Calculated properties

compound, symmetry, system, theory, remark, result
In3Se2S2, #12, "(110) face, 3.7 Å slab", r2SCAN, -, average nearest-neighbor distance 2.551 Å; height difference between the highest and lowest nuclei in the film 2.882 Å; shortest nearest-neighbor distance 2.505 Å
YAu2In, -, "(11-20) slab, slab thickness of about 9 Å, indexed in the ordered cell, Au atoms nearest the surface replaced with Pt", PBEsol, -, average nearest-neighbor distance 2.767 Å; z_max − z_min of the atomic positions 7.480 Å; separation between a replacement atom and the closest atom in the rest of the thin film 2.713 Å
Rh3Cu7, #12, "(110) face, 10.5 Å slab", r2SCAN, -, average nearest-neighbor distance 2.512 Å; height difference between the highest and lowest nuclei in the film 9.585 Å; shortest nearest-neighbor distance 2.476 Å
ZrTiAg, #129, "(001) face, 9.3 Å slab", r2SCAN, -, average nearest-neighbor distance 2.866 Å; height difference between the highest and lowest nuclei in the film 7.931 Å; shortest nearest-neighbor distance 2.731 Å
Ca4Zn3In, #139, "(100) face, 5.2 Å slab", r2SCAN, -, average nearest-neighbor distance 3.020 Å; height difference between the highest and lowest nuclei in the film 2.951 Å; shortest nearest-neighbor distance 2.967 Å
HfSeTe, #216, "(110) face, 11.0 Å slab", r2SCAN, -, average nearest-neighbor distance 2.679 Å; height difference between the highest and lowest nuclei in the film 8.899 Å; shortest nearest-neighbor distance 2.551 Å
Mg2Zn2S3Te, #8, "(010) face, 10.0 Å slab", HSE06, -, average nearest-neighbor distance 2.382 Å; height difference between the highest and lowest nuclei in the film 9.121 Å; shortest nearest-neighbor distance 2.275 Å
ErCu2Si2, #139, "(100) face, 5.9 Å slab", PBEsol, -, average nearest-neighbor distance 2.449 Å; height difference between the highest and lowest nuclei in the film 4.243 Å; shortest nearest-neighbor distance 2.304 Å
MgAgP, #216, "(110) face, 6.4 Å slab", HSE06, -, average nearest-neighbor distance 2.588 Å; height difference between the highest and lowest nuclei in the film 4.534 Å; shortest nearest-neighbor distance 2.551 Å
BaAuSbSe3, #11, "(010) face, 8.1 Å slab", r2SCAN, -, average nearest-neighbor distance 2.634 Å; height difference between the highest and lowest nuclei in the film 7.418 Å; shortest nearest-neighbor distance 2.425 Å
Rb2Cd2OSe2, #12, "(010) face, 8.5 Å slab", HSE06, -, average nearest-neighbor distance 2.434 Å; height difference between the highest and lowest nuclei in the film 6.756 Å; shortest nearest-neighbor distance 2.033 Å
Pt3S2Se2Te2, #12, "(110) face, 11.0 Å slab", PBEsol, -, average nearest-neighbor distance 2.417 Å; height difference between the highest and lowest nuclei in the film 9.565 Å; shortest nearest-neighbor distance 2.268 Å
VSnPtS6, Cm, "sheet, 2 layers", rVV10, -, average nearest-neighbor distance 2.428 Å; z_max − z_min of the atomic positions 8.507 Å; mean interlayer spacing ⟨d⟩ 5.560 Å
Mn3Co2, -, "(001) slab, t_film ≈ 9 Å, surface ∥ parent {11-21}_hex, Ir replacing the outermost Co", PBEsol, doubtful, average nearest-neighbor distance 2.321 Å; z_max − z_min of the atomic positions 8.054 Å; separation between a replacement atom and the closest atom in the rest of the thin film 2.283 Å
TaMo, #12, "(100) face, 4.0 Å slab", r2SCAN, -, average nearest-neighbor distance 2.527 Å; height difference between the highest and lowest nuclei in the film 2.340 Å; shortest nearest-neighbor distance 2.420 Å
scheelite-type BaWO4, -, "(001) face, 9.4 Å slab", r2SCAN, -, average nearest-neighbor distance 1.947 Å; height difference between the highest and lowest nuclei in the film 8.135 Å; shortest nearest-neighbor distance 1.776 Å
MgSnZn2O4, #8, "(010) face, 8.4 Å slab", r2SCAN, -, average nearest-neighbor distance 1.953 Å; height difference between the highest and lowest nuclei in the film 8.007 Å; shortest nearest-neighbor distance 1.860 Å
SrCuInSe3, P21/m, "(010) surface, 8.1 Å film", HSE06, -, average nearest-neighbor distance 2.566 Å; height difference between the highest and lowest nuclei in the film 8.312 Å; shortest nearest-neighbor distance 2.356 Å
Ag3In2Sb2, #2, -, r2SCAN, -, average nearest-neighbor distance 2.813 Å; mean separation ⟨d⟩ between silver and its 7 closest neighbors 2.887 Å
NbGeAs, #129, "(100) face, 8.9 Å slab", r2SCAN, -, average nearest-neighbor distance 2.625 Å; height difference between the highest and lowest nuclei in the film 7.474 Å; shortest nearest-neighbor distance 2.584 Å
Sr2Cu, #12, "(010) face, 4.3 Å slab", r2SCAN, -, average nearest-neighbor distance 2.779 Å; height difference between the highest and lowest nuclei in the film 2.955 Å; shortest nearest-neighbor distance 2.339 Å
FeNiTe, #164, "isolated sheet, 1-layer slab", rVV10, -, average nearest-neighbor distance 2.508 Å; z_max − z_min of the atomic positions 4.624 Å; a-axis length 4.052 Å
Ta2AgAl3, #194, "(10-10) face, 13.4 Å slab", r2SCAN, -, average nearest-neighbor distance 2.619 Å; height difference between the highest and lowest nuclei in the film 12.57 Å; shortest nearest-neighbor distance 2.375 Å
Ba2AuO2I, #166, "(11-20) face, 6.5 Å slab", HSE06, -, average nearest-neighbor distance 2.396 Å; height difference between the highest and lowest nuclei in the film 5.122 Å; shortest nearest-neighbor distance 1.993 Å
Sr6Pt2Au, #162, "(11-20) face, 7.4 Å slab", r2SCAN, -, average nearest-neighbor distance 2.925 Å; height difference between the highest and lowest nuclei in the film 5.752 Å; shortest nearest-neighbor distance 2.870 Å
Sr2ZrSnO6, #14, "(010) face, 5.8 Å slab", HSE06, -, average nearest-neighbor distance 2.074 Å; height difference between the highest and lowest nuclei in the film 4.858 Å; shortest nearest-neighbor distance 1.913 Å
BaSrCrO4, P21/m, "(100) surface, 11.1 Å film", HSE06, -, average nearest-neighbor distance 1.959 Å; height difference between the highest and lowest nuclei in the film 10.20 Å; shortest nearest-neighbor distance 1.730 Å
Al2Ge2O7, #15, "(001) face, 4.6 Å slab", r2SCAN, -, average nearest-neighbor distance 1.690 Å; height difference between the highest and lowest nuclei in the film 3.501 Å; shortest nearest-neighbor distance 1.665 Å
V7Ru, #139, "(100) face, 6.3 Å slab", r2SCAN, -, average nearest-neighbor distance 2.511 Å; height difference between the highest and lowest nuclei in the film 4.165 Å; shortest nearest-neighbor distance 2.484 Å
Nb5Al, Cmmm, "(010) surface, 6.8 Å film", r2SCAN, -, average nearest-neighbor distance 2.803 Å; height difference between the highest and lowest nuclei in the film 4.543 Å; shortest nearest-neighbor distance 2.771 Å
Zr3S, #82, "(100) face, 10.7 Å slab", r2SCAN, -, average nearest-neighbor distance 2.671 Å; height difference between the highest and lowest nuclei in the film 9.755 Å; shortest nearest-neighbor distance 2.548 Å
YNi4P2, P42/mnm, "(001) surface, 5.3 Å film", r2SCAN, -, average nearest-neighbor distance 2.294 Å; height difference between the highest and lowest nuclei in the film 3.800 Å; shortest nearest-neighbor distance 2.194 Å